Computed values

crystal & space group & system & functional & result \\
\hline
B2 LaZn (110) surface & - & 5.3 Å thick layer & DFT (PBE) & E$_{vac}$ − E$_F$ 2.87 eV \\
InAlNSb & P3m1, #156 & neutral Sb antisite on the Al site (SbAl), 36 atoms/cell & DFT (PBE) & mean density of states in a window of roughly ±0.4 eV centred on E$_F$ 0.261 states/eV per atom \\